Simulation summary

[DFT-PBE] RuAlO3 in Pm-3m, cubic (remark: not the ground state; doubtful): bulk modulus = 164 GPa
[vdW-DF-cx] AlTlSb2 in P-4m2, tetragonal: bulk modulus = 42 GPa